Simulation summary

crystal & case & theory & remark & ⁹¹Zr dipolar hyperfine term T (A∥ = a_iso + 2T) [MHz] \\
\hline
monoclinic ZrO2 & defect pair of Y on the Zr site and H at an interstitial site, charge -1, spin 1/2, about C1 symmetry, nucleus: Zr with 7 O at 2.03 to 2.29 Å, 3.32 Å from the atom with the most spin & r2SCAN on HSE06 geometries & hardly checked against measurements for such a metal; this charge is never the stable one; the orbital term is left out, and may be large; the isotropic part lacks core polarization; in a test radical the isotropic part was over 25% off the all-electron value & -1.34 \\